DFT results

When the (Sn_{Hf}–Mg_{Hf}) defect complex in monoclinic hafnium(IV) oxide (charge -1, spin 1/2, about C1 symmetry, nucleus: Mg with 6 O at 2.01 to 2.25 Å, part of the defect, 2.17 Å from the atom with the most spin) is calculated with HSE (remark: this charge is never the stable one; the isotropic part lacks core polarization), the ²⁵Mg A-tensor eigenvalue closest to zero is 1.49 MHz, the intermediate-magnitude principal value of the ²⁵Mg hyperfine tensor is 2.24 MHz and the ²⁵Mg HFC principal component Aii (largest in magnitude) is 2.26 MHz.

We ran r2SCAN+rVV10 on the reaction O-TaCl4* + H2O → O-TaCl3(OH)* + HCl (co-reactant's ligand exchange; following O-H* + TaCl5 → O-TaCl4* + HCl; the grafted Ta is bonded to one O and two OH of the surface) on hydroxylated α-Al₂O₃(0001) surface bearing 15.3 bridging OH per nm² (1.37 nm² cell) (remark: not checked against measurements) and found that its reactant Ead (negative for exothermic adsorption) is -0.77 eV, its net energy change from isolated reactants to isolated products is 0.11 eV and its ΔE_rxn (separated reactants → separated products, best site found) is 0.01 eV.